Task: estimate the HISS result for Sr$_{2}$N$_{2}$Cl (C2/c, no. 15) (-3% (001) biaxial strain).
Answer: density of states within about 0.2 eV of the Fermi energy 0.104 states/eV per atom, strain-induced change in total energy 11.69 meV atom⁻¹ and average in-plane normal stress (+ tensile, − compressive) -3.548 GPa

Task: estimate the HSE06 result for WPt$_{2}$ (Immm, no. 71) (uniaxial strain ε = -0.75% along [100]).
Answer: density of states within about 0.2 eV of the Fermi energy 0.433 states/eV per atom and mean magnitude of the group velocity on the Fermi surface 6.895 10⁵ m/s

Task: estimate the HSEsol result for BaAg$_{2}$ (P6/mmm, no. 191) (remark: without LO-TO splitting).
Answer: highest-frequency Γ mode without LO–TO splitting 129 1/cm

Q: What does HSE06 give for BaAu$_{3}$Si (I4mm, no. 107)?
A: The theoretical energy gap is 0.00 eV.

Task: estimate the r2SCAN result for HfSSe (P3m1, no. 156) ((0001) plane strained biaxially by +2%, remaining dimensions unchanged).
Answer: theoretical lowest direct bandgap 1.484 eV

Task: estimate the HSE06 result for Cu$_{2}$CdSiS$_{2}$Se$_{2}$ (Fmm2, no. 42) (under an applied pressure of 2 GPa).
Answer: theoretical lowest direct bandgap 1.983 eV

Q: What does HSE06 give for Sc6Sn2SiTe3 (C2/m) (at 2 GPa)?
A: The density of states within about 0.4 eV of the Fermi energy is 0.170 states/eV per atom.

Task: estimate the SOGGA11 result for Mg3SSe2 (Immm) (-2% biaxial strain in the (001) plane).
Answer: volume per atom 18.9 Å³/atom